Calculated properties

When SrCaGeO$_4$ (Cmcm, orthorhombic) is calculated with hybrid DFT (HSE06), the ΔH$_{mix}$ relative to Ca$_2$GeO$_4$ (I4/mmm) and Sr$_2$GeO$_4$ (I4/mmm) is 13.98 meV per atom.